- α-cristobalite SiO2(101) with 4.9 single silanols per nm², etch step (*O)2(*S)SiF + HF(g) + HF(g) → (*O)2SiF2 + *SH + HF(g) (HF breaking the Si-S back bond, with a second HF as the proton's relay; S in place of one of the site's O neighbours), 1.63 nm² cell: r2SCAN+rVV10 zero-point contribution to the activation barrier measured from the adsorbed reactant -0.13 eV, zero-point energy correction to the TS energy with respect to the isolated reactants 0.03 eV, zero-point energy correction to the co-adsorption energy of the two reactant molecules 0.16 eV, zero-point correction ΔE_ZPE to the energy of reaction from isolated reactants to isolated products 0.05 eV
- hydrogen-terminated Si(111) surface, reaction AsH3(g) + H* → AsH2* + H2(g) (exchange with a surface group; the two bonds swap partners) at a surface Si atom, lateral cell size 1.15 nm²: r2SCAN+rVV10 zero-point vibrational energy (ZPVE) correction to the barrier from the adsorbed state -0.07 eV, ZPE correction to the TS energy (relative to separated reactants) -0.05 eV, ZPE(adsorbed pre-reaction complex) − ZPE(separated reactants) 0.02 eV, ΔZPVE from isolated reactants to isolated products -0.10 eV
- F-terminated Si0.5Ge0.5(100)-(2×1) surface with one F per dimer atom, etch step (*Si)GeF3 + *Si-F → *Si + *Si + GeF4(g) (GeF4 leaving, with a neighbour's F; once the site has reacted with 2 F2), starting geometry around one Ge atom: Ge-F bonds of 1.70, 1.74 and 1.75 Å, Ge-Si bond of 2.38 Å, in a cell of 1.22 nm²: r2SCAN+rVV10 (remark: one random arrangement of the alloy; other bonds change too; the saddle covers only a later part of the step) zero-point correction to the activation barrier -0.05 eV